First-principles data

| Formula | Space group | System | Theory | Peak temperature of the entropy change T_peak [K] |
|---|---|---|---|---|
| rock salt EuS | Fm-3m, #225 | low: 30, high: 60, field: 5 | HSE06 | 42 |